Simulation summary

crystal, space group, functional, wavenumber of the lowest-lying optical phonon at the Brillouin zone centre (negative if imaginary) [cm-1]
gold tin arsenide AuSnAs, P3m1, SevenNet-0 (machine-learned potential), 58.69
yttrium tantalum oxide YTaO₄, I4₁md, PBEsol, 70.51
AgSn2Se3, Immm, PBEsol, 49.48
SrLaSi3, Cmcm, PET-MAD-S 1.6 (machine-learned potential), 55.27
zirconium vanadium selenide Zr₃VSe₈, R3̄m, rVV10, 53.42
intermetallic V₂Fe, P3̄m1, PBEsol, 240.7
intermetallic Mg₃Au₂In, Pmc2₁, PBEsol, 40.67
GeO₄Rh, Cmmm, SevenNet-l3i5 (machine-learned potential), 58.47
Sb₃ScSe₄Te₂, Pm, SevenNet-0+D3(BJ) (machine-learned potential), 33.78
AgSn4Se5, I4/m, PBEsol, 31.21
intermetallic Hf₂RhAu₃, P4mm, PET-OMat-S (machine-learned potential), 67.45
Rh2AsBi, P21/c, PBEsol, 58.40
intermetallic TaNb₂Mo₃, Pmma, SevenNet-0 (machine-learned potential), 66.27
PtPd4Ni4, I4/mmm, EAM (force field), 101.1
intermetallic VRuAg₂, P4/nmm, PBEsol, 60.03
CaMgAg5, I-4m2, PBEsol, 62.96
ScHf2Zn9, C2/m, PBEsol, 87.40
TaNbCN, P3m1, PBEsol, 158.2
intermetallic RuNiCu, Imm2, MACE-MPA-0 (machine-learned potential), 147.8
BHf₃Se₃, P2₁/m, SevenNet-l3i5 (machine-learned potential), 52.66
zirconium platinum silicide Zr₂PtSi₂, P4/mbm, PBEsol, 83.47
intermetallic Co₃PdNi₂, P4/mmm, PBEsol, 102.3
intermetallic Mg₃Hf₂, R3̄m, PBEsol, 61.74
hafnium selenide Hf₄Se, I4̄2d, MACE-MPA-0 (machine-learned potential), 53.08